First-principles data

compound	case	functional	remark	result
CH2CHCHC* on Al/Rh-terminated RhAl(110)	-	rev-vdW-DF2	-	net Bader charge of the adsorbate -0.91 e; Δφ on adsorption at 1.01 nm² per adsorbate -0.45 eV; upper end of the adsorbate's harmonic vibrational spectrum 3119 cm-1
atomic H adsorbed on Si-terminated tetragonal MoSi2(112) precovered with 2.4 N(CH3)2 per nm²	1.24 nm² cell	rev-vdW-DF2	-	net Bader charge of the adsorbate -0.64 e; work function change upon adsorption, ΔΦ 0.06 eV; upper end of the adsorbate's harmonic vibrational spectrum 1967 cm-1
O2(ads) on O-precovered Ru(0001) with an O areal density of 5.9 × 10^14 cm⁻²	1.02 nm² cell	rev-vdW-DF2	-	net Bader charge of the adsorbate -0.80 e; work function change upon adsorption, ΔΦ 0.30 eV; upper end of the adsorbate's harmonic vibrational spectrum 616 cm-1
AlMe3 adsorbed on a free monolayer of h-BN	coverage 0.74 per nm², intact	r2SCAN+rVV10	-	net Bader charge of the adsorbate 0.01 e; adsorbate-induced shift of the vacuum level 0.44 eV
Si2H6 adsorbed on a free monolayer of MoS2	coverage 0.72 per nm², intact	r2SCAN+rVV10	some Bader basins are ill defined	net Bader charge of the adsorbate 0.00 e
CH3CO(ads) on Zn-precovered Ir(111) with an Zn areal density of 15.5 × 10^14 cm⁻²	1.03 nm² cell	rev-vdW-DF2	-	net Bader charge of the adsorbate -0.43 e; work function change upon adsorption, ΔΦ -0.36 eV; upper end of the adsorbate's harmonic vibrational spectrum 3023 cm-1
Ta(CH3O)3N adsorbed on the N-terminated (10-11) surface of ε-TaN	-	rev-vdW-DF2	-	net Bader charge of the adsorbate -0.79 e; Δφ on adsorption at 1.12 nm² per adsorbate -0.89 eV; upper end of the adsorbate's harmonic vibrational spectrum 3008 cm-1
surface-bound SiBr2N(CH3)2 on silicon-terminated C54-TiSi2(111)	-	rev-vdW-DF2	-	net Bader charge of the adsorbate -0.63 e; Δφ on adsorption at 1.36 nm² per adsorbate -0.15 eV; upper end of the adsorbate's harmonic vibrational spectrum 3040 cm-1
Ni(CH3CH(CH2)NCHCHNCH(CH3)CH3) adsorbed on Ni-terminated δ-Ni2Si(100) (axes b < a < c)	-	rev-vdW-DF2	-	net Bader charge of the adsorbate -0.99 e; Δφ on adsorption at 1.57 nm² per adsorbate -0.80 eV; upper end of the adsorbate's harmonic vibrational spectrum 3051 cm-1
EtCOOH adsorbed on bare β-Mo2N(001)	coverage 0.69 per nm², intact	r2SCAN+rVV10	the surface is metastable, as it has a lower form	net Bader charge of the adsorbate -1.01 e; adsorption-induced work function change -0.07 eV
WF6/α-cristobalite SiO2(101) with 4.9 Si–CH3 nm⁻²	coverage 0.61 per nm², intact	r2SCAN+rVV10	at best metastable, as a reacted form is lower in r2SCAN+rVV10	net Bader charge of the adsorbate -0.03 e; adsorbate-induced shift of the vacuum level 0.05 eV
PH3 on fluorinated rutile SnO2(110) (4.7 terminal F and 4.7 bridging F per nm²)	coverage 0.78 per nm², intact	r2SCAN+rVV10	at best metastable, as a reacted form is lower in r2SCAN+rVV10	net Bader charge of the adsorbate 0.21 e; adsorbate-induced shift of the vacuum level -0.73 eV
TaF5 adsorbate on a hydroxylated α-Al2O3(0001) surface with a bridging OH coverage of 15.3 per nm²	coverage 0.73 per nm², intact	r2SCAN+rVV10	a bond of the surface opens	net Bader charge of the adsorbate -0.18 e; adsorbate-induced shift of the vacuum level 1.13 eV
Ni(Me-amd)2 adsorbed on Al/Ni-terminated NiAl(110) precovered with 4.9 CN per nm²	1.64 nm² cell, Me-amd: N,N'-dimethylacetamidinate	rev-vdW-DF2	-	net Bader charge of the adsorbate -1.86 e; work function change upon adsorption, ΔΦ -0.81 eV; upper end of the adsorbate's harmonic vibrational spectrum 3110 cm-1
acetic acid adsorbed on fluorinated bixbyite Y2O3(111), with 3.1 bridging F per nm²	coverage 0.52 per nm², intact	r2SCAN+rVV10	at best metastable, as a reacted form is lower in r2SCAN+rVV10	net Bader charge of the adsorbate -0.02 e; adsorbate-induced shift of the vacuum level -0.28 eV
Si2Cl6 adsorbed on silicon (100)-(2×1) terminated with one F per dimer atom	coverage 0.85 per nm², intact	r2SCAN+rVV10	-	net Bader charge of the adsorbate 0.06 e; adsorbate-induced shift of the vacuum level -0.12 eV